Calculated properties

hybrid DFT (HSE06) gives hexagonal AlCuNiTi (space group P-6m2, hexagonal) a formation energy from the elements of -0.4 eV per atom.